the aqueous conversion of [Co(C4H4O5)(H2O)3] (octahedral, quartet, ligand bound by 1 alcohol OH and 2 carboxyl O, protonated at coordinated alcohol O) to [Co(C4H4O5)(H2O)4] (octahedral, quartet, ligand bound by 2 carboxyl O, protonated at alcohol O), balanced by liquid water; ligand, in any protonation state: L-malate by PBE0-D3(BJ)/SMD//B3LYP-D4 with no outer waters (remark: not checked against measurements) -> standard ΔG at 25 °C 21.1 kJ mol⁻¹
gas-phase dissociative electron attachment e⁻ + SiHEt → SiEt⁻ + H by B2GP-PLYP-D3(BJ)//ωB97X-D3(BJ) (remark: not checked against measurements) -> thermochemical reaction threshold ΔE(0 K) 2.27 eV